Calculated properties

With r²SCAN, we obtain for an In atom (bonded to 5 O; to 6 O without the defect; 2.24 Å from the defect) at an O vacancy with one H 3.8 Å away (charge -1; as H on metal; the missing O was bonded to 3 In and 1 Zn; the metals nearest to the vacant site are Zn at 1.8 Å, In at 1.8 Å, In at 2.2 Å, Zn at 2.9 Å and In at 3.2 Å) in amorphous In-Zn oxide (In:Zn = 2:1) (remark: not checked against measurements; a learned potential made the glass; it may ionize in a larger cell; metals trap two of the electrons, and in HSE06 such forms are almost never as stable as charge +1; without the cell's charged background, about 0.2 eV higher per unit of positive charge; with the core hole its sign may differ) an initial-state In 1s binding-energy shift (relative to its element's mean in the defect-free film) of -0.03 eV and an initial-state In 1s binding-energy shift (relative to the same atom without the defect) of 0.15 eV.